formula  symmetry  case  theory  remark  result
MgZnSe2  P63mc  ε_biax = +2.4% in the (0001) plane  PBE  -  energy relative to the unstrained cell 7.898 meV/atom; mean in-plane stress, positive in tension 2.075 GPa
Mg5Zn2S7  Immm  -  PBEsol  -  formation energy -1.21 eV per atom
Ba2NaRuO6  Fm-3m  -  PBE  doubtful  formation energy -1.87 eV per atom
AsGa3N4  P3m1  -  PBE0  -  computed smallest direct gap 1.672 eV
ZrTiVN3  P-3m1  P-3m1 ordering, 0% unlike pairs  PBE  -  formation energy -1.41 eV per atom
Cu2InGaO4  P-3m1  -1.2% biaxial strain in the (0001) plane  PBE  -  energy relative to the unstrained cell 2.403 meV/atom; mean in-plane stress, positive in tension -2.397 GPa
YRu2P2  I4/mmm  -  vdW-DF  -  formation energy -0.93 eV per atom
InGaS3  C2/m  -  PBEsol  doubtful: the gap is so narrow that the bands may be inverted  electron effective mass 0.09 electron masses
Y2InN3  Immm  -  PBEsol  -  lowest optical phonon at the zone centre (negative if imaginary) 102.7 cm⁻¹
ZrGeSi2O8  P2/m  ε_biax = +1% in the (100) plane  PBE  -  longest distance from Si to its first shell of neighbours 1.869 Å; strain normal to the (100) plane -1.019 %
Pb4SeTe3  C2/m  -  PBEsol  -  formation energy -0.40 eV per atom
BaLuAl4Ge4  P2/m  -  SevenNet-0 (machine-learned potential)  -  lowest optical phonon at the zone centre (negative if imaginary) 23.00 cm⁻¹